Relaxed structures from a DFT study of B at the Σ11 (113)[1-10] symmetric tilt grain boundary in bcc W

They can include metastable forms and reference structures, such as a clean host or a free molecule. Learned potentials proposed many of the starting structures, and made any amorphous part.

A bicrystal and its third vector (BW168), relaxed in r2SCAN:
169
Lattice="6.7224 7.4319 0.0043 -6.7224 7.4319 0.0044 -0.0001 0.0159 27.4108" pbc="T T T"
W -1.123 1.737 0.184
W -3.359 9.169 0.193
W 1.12 9.171 0.198
W -3.361 6.444 1.22
W 1.12 6.445 1.223
W 5.602 6.444 1.22
W -3.361 3.725 1.432
W 1.121 3.724 1.436
W -1.12 11.157 1.437
W -5.602 8.538 2.078
W -1.121 8.538 2.072
W 3.362 8.538 2.072
W -1.12 5.74 2.523
W 3.361 5.74 2.519
W 1.12 13.172 2.523
W -1.12 3.067 2.866
W -3.361 10.499 2.875
W 1.121 10.499 2.872
W -3.361 7.819 3.461
W 1.12 7.819 3.456
W 5.602 7.819 3.456
W -3.361 5.064 3.923
W 1.12 5.064 3.928
W -1.121 12.496 3.927
W 1.12 2.405 4.373
W -1.12 9.837 4.375
W 3.361 9.837 4.375
W -5.602 7.118 4.875
W -1.12 7.117 4.881
W 3.361 7.117 4.877
W -1.12 4.411 5.339
W 3.361 4.411 5.335
W 1.12 11.843 5.336
W -1.121 1.734 5.808
W -3.361 9.166 5.817
W 1.12 9.165 5.814
W -3.361 6.45 6.283
W 1.12 6.449 6.289
W 5.601 6.45 6.283
W -3.36 3.747 6.773
W 1.12 3.748 6.779
W -1.121 11.179 6.777
W -5.602 8.483 7.258
W -1.119 8.48 7.259
W 3.359 8.48 7.259
W -1.118 5.762 7.741
W 3.359 5.762 7.736
W 1.12 13.196 7.734
W -1.121 3.085 8.212
W -3.361 10.517 8.221
W 1.12 10.519 8.21
W -3.358 7.815 8.667
W 1.12 7.814 8.668
W 5.598 7.815 8.663
W -3.362 5.092 9.166
W 1.12 5.086 9.177
W -1.12 12.524 9.171
W 1.12 2.429 9.633
W -1.12 9.871 9.635
W 3.36 9.87 9.635
W -5.602 7.111 10.066
W -1.118 7.106 10.082
W 3.359 7.106 10.078
W -1.121 4.426 10.711
W 3.361 4.426 10.706
W 1.12 11.871 10.713
W -1.114 1.751 11.032
W -3.367 9.183 11.04
W 1.12 9.204 11.025
W -3.361 6.377 11.436
W 5.602 6.377 11.436
W 1.12 6.401 11.46
W -3.363 3.775 12.148
W 1.12 3.764 12.159
W -1.119 11.207 12.153
W -5.602 8.416 12.323
W -1.12 8.463 12.318
W 3.361 8.462 12.317
W -1.156 2.953 13.633
B 1.12 5.537 13.636
W -3.345 7.666 13.628
W 5.586 7.667 13.624
W 1.12 7.787 13.629
W -3.326 10.385 13.643
W -1.101 5.658 13.668
W 3.341 5.658 13.666
W 1.12 10.506 13.654
W 1.12 13.159 13.89
W -5.602 8.441 14.929
W -1.122 8.454 14.943
W 3.363 8.454 14.943
W -3.354 3.757 15.13
W 1.12 3.772 15.121
W -1.128 11.189 15.135
W -3.357 6.37 15.805
W 1.12 6.4 15.809
W 5.597 6.37 15.805
W -1.112 1.738 16.225
W -3.37 9.169 16.234
W 1.12 9.19 16.237
W -1.119 4.416 16.564
W 3.359 4.416 16.56
W 1.12 11.846 16.577
W -5.602 7.093 17.165
W -1.119 7.093 17.18
W 3.36 7.094 17.175
W 1.12 2.414 17.632
W -1.123 9.85 17.635
W 3.363 9.85 17.635
W -3.362 5.074 18.085
W 1.12 5.07 18.089
W -1.12 12.506 18.09
W -3.361 7.796 18.605
W 1.12 7.797 18.599
W 5.602 7.796 18.601
W -1.12 3.068 19.046
W -3.362 10.5 19.055
W 1.12 10.504 19.054
W -1.119 5.745 19.526
W 3.36 5.745 19.522
W 1.12 13.179 19.526
W -5.602 8.462 20.007
W -1.121 8.461 20.001
W 3.361 8.461 20.001
W -3.361 3.731 20.485
W 1.12 3.731 20.489
W -1.121 11.163 20.489
W -3.362 6.429 20.967
W 1.12 6.429 20.972
W 5.602 6.429 20.967
W -1.12 1.719 21.447
W -3.362 9.151 21.456
W 1.12 9.151 21.452
W -1.12 4.393 21.929
W 3.361 4.393 21.925
W 1.12 11.827 21.931
W -5.602 7.096 22.372
W -1.121 7.095 22.376
W 3.361 7.095 22.371
W 1.12 2.387 22.883
W -1.12 9.819 22.882
W 3.361 9.819 22.882
W -3.361 5.038 23.344
W 1.12 5.038 23.349
W -1.12 12.47 23.349
W -3.361 7.805 23.792
W 1.12 7.805 23.786
W 5.602 7.805 23.788
W -1.121 3.05 24.431
W -3.361 10.482 24.44
W 1.12 10.483 24.436
W -1.121 5.723 24.746
W 3.362 5.723 24.742
W 1.12 13.155 24.748
W -5.602 8.536 25.161
W -1.121 8.537 25.157
W 3.361 8.537 25.157
W 1.12 3.711 25.875
W -1.121 11.141 25.874
W 3.362 11.142 25.874
W -3.361 6.463 26.018
W 1.12 6.464 26.022
W 5.601 6.463 26.018
W -5.602 7.228 27.316
W -1.122 7.226 27.32
W 3.362 7.226 27.315
W -1.12 4.451 27.365
W 3.361 4.451 27.36
W 1.12 11.882 27.366

A bicrystal and its third vector (W168), relaxed in r2SCAN:
168
Lattice="6.7224 7.4319 0 -6.7224 7.4319 0 0 0 27.3954" pbc="T T T"
W -1.12 1.733 0.192
W -3.361 9.165 0.192
W 1.12 9.165 0.192
W -3.361 6.437 1.224
W 1.12 6.437 1.224
W 5.602 6.437 1.224
W -3.361 3.716 1.437
W 1.12 3.716 1.437
W -1.12 11.148 1.437
W -5.602 8.529 2.075
W -1.12 8.529 2.075
W 3.361 8.529 2.075
W -1.12 5.732 2.523
W 3.361 5.732 2.523
W 1.12 13.164 2.523
W -1.12 3.059 2.871
W -3.361 10.491 2.871
W 1.12 10.491 2.871
W -3.361 7.812 3.457
W 1.12 7.812 3.457
W 5.602 7.812 3.457
W -3.361 5.056 3.927
W 1.12 5.056 3.927
W -1.12 12.488 3.927
W 1.12 2.398 4.374
W -1.12 9.829 4.374
W 3.361 9.829 4.374
W -5.602 7.109 4.882
W -1.12 7.109 4.882
W 3.361 7.109 4.882
W -1.12 4.403 5.339
W 3.361 4.403 5.339
W 1.12 11.835 5.339
W -1.12 1.725 5.813
W -3.361 9.157 5.813
W 1.12 9.157 5.813
W -3.361 6.443 6.288
W 1.12 6.443 6.288
W 5.602 6.443 6.288
W -3.361 3.739 6.778
W 1.12 3.739 6.778
W -1.12 11.171 6.778
W -5.602 8.474 7.257
W -1.12 8.474 7.257
W 3.361 8.474 7.257
W -1.12 5.753 7.739
W 3.361 5.753 7.739
W 1.12 13.185 7.739
W -1.12 3.077 8.217
W -3.361 10.509 8.217
W 1.12 10.509 8.217
W -3.361 7.807 8.664
W 1.12 7.807 8.664
W 5.602 7.807 8.664
W -3.361 5.083 9.17
W 1.12 5.083 9.17
W -1.12 12.515 9.17
W 1.12 2.431 9.636
W -1.12 9.863 9.636
W 3.361 9.863 9.636
W -5.602 7.096 10.073
W -1.12 7.096 10.073
W 3.361 7.096 10.073
W -1.12 4.42 10.723
W 3.361 4.42 10.723
W 1.12 11.851 10.723
W -1.12 1.746 11.033
W -3.361 9.177 11.033
W 1.12 9.177 11.033
W -3.361 6.365 11.444
W 1.12 6.365 11.444
W 5.602 6.365 11.444
W -3.361 3.758 12.161
W 1.12 3.758 12.161
W -1.12 11.19 12.161
W -5.602 8.436 12.309
W -1.12 8.436 12.309
W 3.361 8.436 12.309
W -3.361 7.674 13.608
W 1.12 7.674 13.608
W 5.602 7.674 13.608
W -1.12 3.02 13.653
W -3.361 10.452 13.653
W 1.12 10.452 13.653
W -1.12 5.699 13.89
W 3.361 5.699 13.89
W 1.12 13.131 13.89
W -5.602 8.427 14.921
W -1.12 8.427 14.921
W 3.361 8.427 14.921
W -3.361 3.716 15.134
W 1.12 3.716 15.134
W -1.12 11.148 15.134
W -3.361 6.335 15.772
W 1.12 6.335 15.772
W 5.602 6.335 15.772
W -1.12 1.7 16.221
W -3.361 9.132 16.221
W 1.12 9.132 16.221
W -1.12 4.373 16.569
W 3.361 4.373 16.569
W 1.12 11.805 16.569
W -5.602 7.052 17.155
W -1.12 7.052 17.155
W 3.361 7.052 17.155
W 1.12 2.376 17.624
W -1.12 9.808 17.624
W 3.361 9.808 17.624
W -3.361 5.034 18.072
W 1.12 5.034 18.072
W -1.12 12.466 18.072
W -3.361 7.755 18.58
W 1.12 7.755 18.58
W 5.602 7.755 18.58
W -1.12 3.029 19.036
W -3.361 10.461 19.036
W 1.12 10.461 19.036
W -1.12 5.707 19.511
W 3.361 5.707 19.511
W 1.12 13.139 19.511
W -5.602 8.421 19.986
W -1.12 8.421 19.986
W 3.361 8.421 19.986
W 1.12 3.693 20.475
W -1.12 11.125 20.475
W 3.361 11.125 20.475
W -3.361 6.39 20.955
W 1.12 6.39 20.955
W 5.602 6.39 20.955
W -1.12 1.679 21.436
W -3.361 9.111 21.436
W 1.12 9.111 21.436
W -1.12 4.355 21.915
W 3.361 4.355 21.915
W 1.12 11.787 21.915
W -5.602 7.057 22.361
W -1.12 7.057 22.361
W 3.361 7.057 22.361
W 1.12 2.349 22.867
W -1.12 9.781 22.867
W 3.361 9.781 22.867
W -3.361 5.001 23.334
W 1.12 5.001 23.334
W -1.12 12.433 23.334
W -3.361 7.767 23.77
W 1.12 7.767 23.77
W 5.602 7.767 23.77
W -1.12 3.012 24.421
W -3.361 10.444 24.421
W 1.12 10.444 24.421
W -1.12 5.686 24.731
W 3.361 5.686 24.731
W 1.12 13.118 24.731
W -5.602 8.499 25.142
W -1.12 8.499 25.142
W 3.361 8.499 25.142
W 1.12 3.674 25.859
W -1.12 11.106 25.859
W 3.361 11.106 25.859
W -3.361 6.427 26.007
W 1.12 6.427 26.007
W 5.602 6.427 26.007
W -5.602 7.19 27.306
W -1.12 7.19 27.306
W 3.361 7.19 27.306
W -1.12 4.412 27.351
W 3.361 4.412 27.351
W 1.12 11.844 27.351

A bicrystal and its third vector (BW56), relaxed in r2SCAN:
57
Lattice="4.4816 0 0 -2.2408 7.4319 0.0065 0.0001 0.024 27.4436" pbc="T T T"
W 3.362 1.728 0.2
W 1.121 6.439 1.222
W 1.121 3.722 1.436
W 1.121 1.103 2.065
W -1.12 5.736 2.522
W 3.362 3.064 2.868
W 3.362 0.383 3.454
W 1.121 5.06 3.926
W 1.121 2.401 4.372
W -1.12 7.115 4.877
W -1.12 4.408 5.337
W 3.362 1.731 5.811
W 1.121 6.446 6.289
W 1.121 3.745 6.777
W 1.121 1.046 7.256
W -1.12 5.76 7.738
W 3.362 3.084 8.211
W 3.362 0.377 8.665
W 1.121 5.087 9.177
W 1.121 2.427 9.63
W -1.12 7.113 10.083
W -1.12 4.433 10.694
W 3.362 1.77 11.033
W 1.121 6.404 11.46
W 1.121 3.779 12.153
W 1.121 1.019 12.326
W 3.362 0.33 13.647
W 3.362 2.943 13.644
B 1.121 5.527 13.646
W -1.12 5.633 13.633
W 1.121 1.022 14.966
W 1.121 3.783 15.137
W 1.121 6.405 15.832
W 3.362 1.773 16.258
W -1.12 4.432 16.601
W -1.12 7.111 17.207
W 1.121 2.427 17.662
W 1.121 5.087 18.115
W 3.362 0.376 18.63
W 3.362 3.083 19.082
W -1.12 5.758 19.555
W 1.121 1.044 20.032
W 1.121 3.745 20.517
W 1.121 6.442 21.001
W 3.362 1.732 21.481
W -1.12 4.406 21.958
W -1.12 7.108 22.407
W 1.121 2.399 22.913
W 1.121 5.048 23.377
W 3.362 0.383 23.818
W 3.362 3.061 24.468
W -1.12 5.731 24.778
W 1.121 1.115 25.187
W 1.121 3.718 25.907
W 1.121 6.47 26.051
W -1.12 7.231 27.349
W -1.12 4.461 27.396

A bicrystal and its third vector (W56), relaxed in r2SCAN:
{"group": "Cmc2_1", "cell": {"a": 4.482, "b": 14.864, "c": 27.403}, "sites": [["W", "4a", 0, 0.0003, 0.0524], ["W", "4a", 0, 0.0018, 0.2474], ["W", "4a", 0, 0.003, 0.444], ["W", "4a", 0, 0.0864, 0.8517], ["W", "4a", 0, 0.0884, 0.6596], ["W", "4a", 0, 0.0905, 0.1433], ["W", "4a", 0, 0.0921, 0.3348], ["W", "4a", 0, 0.1759, 0.5756], ["W", "4a", 0, 0.1783, 0.4177], ["W", "4a", 0, 0.1797, 0.7649], ["W", "4a", 0, 0.182, 0.9494], ["W", "4a", 0, 0.1833, 0.0446], ["W", "4a", 0, 0.1836, 0.2295], ["W", "4a", 0, 0.2662, 0.4967], ["W", "4a", 0, 0.2714, 0.6782], ["W", "4a", 0, 0.2723, 0.8677], ["W", "4a", 0, 0.2754, 0.3163], ["W", "4a", 0, 0.2758, 0.1262], ["W", "4a", 0, 0.3627, 0.7825], ["W", "4a", 0, 0.3641, 0.5921], ["W", "4a", 0, 0.3663, 0.2122], ["W", "4a", 0, 0.3665, 0.007], ["W", "4a", 0, 0.3676, 0.4027], ["W", "4a", 0, 0.4525, 0.8914], ["W", "4a", 0, 0.4532, 0.4983], ["W", "4a", 0, 0.4535, 0.6949], ["W", "4a", 0, 0.4561, 0.1048], ["W", "4a", 0, 0.4572, 0.2999]]}
